We ran PBE+D3(BJ) on BaSrCuO2Br (R3m) (1 + 1 superlattice) (remark: doubtful: it includes the strain energy of another functional's geometry) and found that its E$_{form}$ is -2.1 eV per atom. When CuLaSn (P6$_{3}$/mmc) is calculated with SevenNet-0 (machine-learned potential), the E$_{form}$ is -0.6 eV per atom. When Mg2ZnCuO4 (P-6m2) (1 + 1 superlattice) is calculated with r²SCAN, the magnetic moment per atom is 0.1 μ_B/atom. When NbP$_{4}$Re$_{2}$W (Pmm2) (1 + 1 superlattice) is calculated with PBEsol, the near-Fermi-level density of states (DOS, window half-width ≈ 0.4 eV) is 0.492 states/eV per atom.